Calculated properties

At the PBE level, ZnCdNBr (11-20) in R3m (3.5 Å thick) shows an electron affinity of 4.15 eV.

According to PBEsol, ZnCdV2O7 in C2 has an elastic Debye temperature of 328.3 K.

At the r2SCAN level, Cu<sub>2</sub>ScN<sub>2</sub>Cl in P-6m2 shows a density of states within about 0.4 eV of the Fermi level of 0.781 states/eV per atom.

At the HSE06@PBE level, a sheet of GeSi3H (with Br for the outermost H) shows a theoretical smallest direct gap of 1.180 eV.

According to PBE+D3(BJ), neutral V<sub>As</sub> in Al<sub>2</sub>PAs in P-4m2 (32-site supercell) has a net spin moment of the cell of 0.925 μB and a largest spin moment on one atom of 0.033 μB.

At the PBE level, neutral Sn<sub>Si</sub> (site 2 of 5) in SnSi<sub>5</sub> in P2/m (24-site supercell) shows a mean outward shift of the defect site's first shell of neighbours of 0.184 Å and a largest shift of a host atom of 0.217 Å.

According to LDA, a (010) film of MgAl5 (about 7 Å thick ({110} on the underlying cubic axes)) has a density of states within about 0.2 eV of the Fermi level of 0.471 states/eV per atom.

At the PBEsol level, Ge<sub>3</sub>Si<sub>7</sub> in Cm shows a lattice constant a of 6.749 Å, a lattice constant b of 3.897 Å and a lattice constant c of 16.05 Å.

According to PBEsol, Sn<sub>8</sub>PtPd in C222 has a mean distance from Pd to its 8 nearest neighbours of 2.788 Å.

According to optB88-vdW, a (11-20) slab of NaYS<sub>2</sub> (sodium yttrium sulfide) in R-3m (8.0 Å thick) has a theoretical smallest direct gap of 2.466 eV.

At the LDA level, neutral V<sub>Sc</sub> in Al<sub>2</sub>InScN<sub>4</sub> in I-4 (32-site supercell) shows a net spin moment of the cell of 1 μB and a largest spin moment on one atom of 0.250 μB.

According to r2SCAN+rVV10, Sn<sub>2</sub>Li<sub>5</sub> in R-3m has a density of states within about 0.4 eV of the Fermi level of 0.153 states/eV per atom.